First-principles data

crystal & space group & system & method & remark & result \\
\hline
Mg1 O1 & - & technetium-for-magnesium substitution (Tc$_\text{Mg}$), charge -1, atom: Mg with 6 O at 1.98 to 2.11 Å, 4.2 Å from the defect & PBEsol ΔSCF on r²SCAN geometries & such values missed their lab check, which had only other elements; the frozen core may make Mg's shifts 10 to 20% too large & core-level Mg 2p binding-energy shift (relative to the perfect crystal) -0.49 eV \\
initially clean rutile SnO$_{2}$(110) with 1.6 O atoms per nm² each replaced by 2 Br atoms & - & reaction O(surface) + 2 HBr(g) → 2 Br(surface) + H2O(g), 1.29 nm^2 surface supercell & HSE06//r²SCAN+rVV10 & not checked against measurements; sensitive to the slab's thickness & mean reaction energy (from zero up to this coverage) -2.20 eV; mean reaction energy (from 0.8 per nm² up to this coverage) -2.22 eV \\
cleavage of hydrogen from surface-bound CHC, with C2 and H both staying adsorbed, on Ni$_{2}$Al$_{3}$(10-11) terminated by aluminum & - & - & harmonic transition-state theory on rev-vdW-DF2 & this method missed its lab check on barriers & log10 of the forward rate constant in s⁻¹ (200 °C) 3.2; log10 of the forward rate constant in s⁻¹ (300 °C) 5.0; log10 of the forward rate constant in s⁻¹ (400 °C) 6.2; log10 of the backward rate constant in s⁻¹ (300 °C, per site at unit coverages) 6.7 \\
C-doped BP (F-43m, 6.7×10²⁰ cm⁻³, 1.56% of B sites substituted) & - & without spin-orbit coupling, periodic arrangement of neutral dopant atoms, undoped bulk r2SCAN cell dimensions & LAK on r²SCAN geometries & not checked against measurements & Fermi level above the conduction band edge (undoped host with as many electrons in jellium) 0.188 eV \\
V_GaH_2 complex near the Al$_{2}$SiO$_{5}$/GaN(0001) interface & - & interface 1 (Al$_{2}$SiO$_{5}$ on Ga-polar GaN(0001)), 3.5 Å into the GaN & HSE06 hybrid DFT & one site in one model & net spin moment (charge state +4) 1 μB; largest Hirshfeld spin of one atom, on N (charge state +4) 0.48 μB \\
an extra V atom in amorphous Hf41Si11N48 & - & relaxed from the largest voids, mean over sites & r2SCAN meta-GGA & not checked against measurements; a learned potential made the glass & solution energy (against bulk V) 0.36 eV \\
a-In-Zn-O (cation ratio In:Zn = 1:2) & - & In atom (bonded to 6 O; 2.72 Å from the defect) at interstitial H (charge +1; as a hydroxyl; nearest metals Zn at 2.3 Å, Zn at 2.4 Å, In at 2.5 Å, Zn at 2.5 Å and Zn at 2.6 Å) & r2SCAN meta-GGA & not checked against measurements; a learned potential made the glass; without the cell's charged background, about 0.2 eV higher per unit of positive charge; with the core hole its sign may differ & initial-state In 1s binding-energy shift (relative to its element's mean in the defect-free film) -0.29 eV; initial-state In 1s binding-energy shift (relative to the same atom without the defect) 0.02 eV \\
Si & Fd-3m & interstitial Ge at the perfect screw dislocation, Burgers vector 1/2⟨110⟩, line along ⟨110⟩, core structure: glide set, reconstructed with a double period, one defect per 15.4 Å of line & r2SCAN meta-GGA & not checked against measurements & transition level above the bulk valence band (0/-1, at the core) 0.52 eV; transition level above the bulk valence band (+2/0, in the bulk) 0.42 eV \\
NH$_{2}$/NH-terminated β-Si$_{3}$N$_{4}$(0001) (6.0 and 6.0 nm⁻², respectively) & - & etch step (*N)2(*NH)SiF + HF(g) + NH3(g) → (*N)2SiF2···*NH2 + NH3(g) (HF adding across the Si-N back bond (to *NH), with NH3 as the proton's relay), 1.50 nm^2 surface supercell & r²SCAN+rVV10 & this method missed its lab check on barriers & activation barrier (from the adsorbed state) 1.61 eV; transition-state energy (relative to the separated reactants) 0.33 eV; reverse barrier (from an intermediate) 0.91 eV; overall barrier (largest rise from any state to a later one, desorption included) 1.61 eV \\
Zn/Ge co-doped rocksalt GaN with 12.5% Zn and 12.5% Ge on the cation sites & - & no applied stress, one SQS realization with cell contents Ga$_{36}$Zn$_{6}$Ge$_{6}$N$_{48}$ & r²SCAN+rVV10 & - & mean Bader charge of Ga 1.75 e; mean Bader charge of Ge 2.12 e; mean Bader charge of Zn 1.22 e; mean Bader charge of N -1.73 e \\
HfO$_{2}$ (polar orthorhombic, Pca2_1) co-doped with Al on 3.12% and Y on 3.12% of cation sites, with charge-compensating vacancies on 1.56% of the O sublattice & - & no applied stress, one SQS realization with cell contents Hf$_{30}$AlYO$_{63}$ & DFT (PBEsol) & not checked against measurements & mean optical permittivity 5.02 \\
α-SiO$_{2}$ (quartz) (10-10) with 7.6 vicinal Si–OH per nm² & - & etch step (*O)2SiF2 + Cl2(g) → (*O)SiClF2 + *OCl (Cl2 breaking the Si-O back bond; once the site has reacted with 1 HF), supercell cross-section 1.31 nm² & r²SCAN+rVV10 & - & highest occupied level of the slab (before the step, relative to vacuum) -8.29 eV; lowest unoccupied level of the slab (before the step, relative to vacuum) -2.08 eV; change in the cell's outward dipole (at the transition state, from the surface before the step) -0.11 e Å \\